HSE06 predicts that the point defect Coᵢ in baddeleyite-type HfO₂ (total magnetic moment 0 μB for q = -1 and 1 μB for q = -2) (remark: a lower electronic state was found; one charge is never the lowest (negative U); other motions may carry the capture; the carrier changes its orbital on the way; one vibration describes it poorly; the host also self-traps holes; from an extrapolated curve; such barriers missed their lab check, and real ones can be far lower) has a Marcus capture barrier (hole capture at charge -2) of 0.68 eV.

HSE06 gives the Al_Si–V_Si pair in Si (total magnetic moment 2 μB for q = -1 and 1 μB for q = -2) (remark: the spin is unsure; it has rearranged away from the named sites; other motions may carry the capture; such barriers missed their lab check, and real ones can be far lower) a Marcus capture barrier (hole capture at charge -2) of 1.75 eV.